Calculated properties

InGaZnO4 in P2/m, Au on Ga's site, with its cations ordered, in its lowest form at each charge | HSE (remark: the supercell may bias an open shell's anisotropy; not checked against measurements) | slope of the formation energy with tensile biaxial strain in the (001) plane (charge -1, Fermi level at the valence band top) -204 meV/% | slope of the formation energy with tensile strain under uniaxial stress along [100] (charge -1, Fermi level at the valence band top) -32 meV/%
sinoite (Si2N2O), Cu(Si), most stable configuration of each charge state | HSE (remark: the supercell may bias an open shell's anisotropy; not checked against measurements) | slope of the formation energy with tensile biaxial strain in the (001) plane (charge -1, Fermi level at the valence band top) -137 meV/% | slope of the formation energy with tensile strain under uniaxial stress along [100] (charge -1, Fermi level at the valence band top) -91 meV/%
corundum (Al2O3), F(O)-Va(Al) associate, most stable configuration of each charge state | HSEsol (remark: the supercell may bias an open shell's anisotropy; not checked against measurements) | slope of the formation energy with tensile biaxial strain in the (001) plane (charge -1, Fermi level at the valence band top) -138 meV/% | slope of the formation energy with tensile strain under uniaxial stress along [100] (charge -1, Fermi level at the valence band top, minimum over orientations) -56 meV/% | slope of the formation energy with tensile strain under uniaxial stress along [100] (charge -1, Fermi level at the valence band top, maximum over orientations) -45 meV/%
ordered Hf0.5Zr0.5O2 in Pc, Co(Hf), alloy with ordered site occupancies, energetically preferred defect structure taken separately for each charge | HSE (remark: the supercell may bias an open shell's anisotropy; not checked against measurements) | slope of the formation energy with tensile biaxial strain in the (001) plane (charge -2, Fermi level at the valence band top) -25 meV/% | slope of the formation energy with tensile strain under uniaxial stress along [100] (charge -2, Fermi level at the valence band top) 32 meV/%
monoclinic HfO2 in P21/c, Os on Hf's site, in its lowest form at each charge | DD-r2SCAN (remark: the supercell may bias an open shell's anisotropy; not checked against measurements) | slope of the formation energy with tensile biaxial strain in the (001) plane (charge 0) 92 meV/% | slope of the formation energy with tensile strain under uniaxial stress along [100] (charge 0) 3 meV/%
hexagonal La2O3, F(O), most stable configuration of each charge state | r²SCAN (remark: unreliable, as a carrier is only weakly bound; not checked against measurements) | slope of the formation energy with tensile biaxial strain in the (001) plane (charge -1, Fermi level at the valence band top) -139 meV/% | slope of the formation energy with tensile strain under uniaxial stress along [100] (charge -1, Fermi level at the valence band top, minimum over orientations) -28 meV/% | slope of the formation energy with tensile strain under uniaxial stress along [100] (charge -1, Fermi level at the valence band top, maximum over orientations) -26 meV/%
beta-Si3N4, P(Si)-O(i) associate, most stable configuration of each charge state | DD-r2SCAN (remark: the supercell may bias an open shell's anisotropy; not checked against measurements) | slope of the formation energy with tensile biaxial strain in the (001) plane (charge 0) -232 meV/% | slope of the formation energy with tensile strain under uniaxial stress along [100] (charge 0, minimum over orientations) -93 meV/% | slope of the formation energy with tensile strain under uniaxial stress along [100] (charge 0, maximum over orientations) -40 meV/%
Mg1 O1, Co(Mg), most stable configuration of each charge state | r²SCAN (remark: the supercell may bias an open shell's anisotropy; a doubtful electronic state; not checked against measurements) | slope of the formation energy with tensile biaxial strain in the (001) plane (charge 0) -7 meV/% | slope of the formation energy with tensile strain under uniaxial stress along [110] (charge 0) -3 meV/%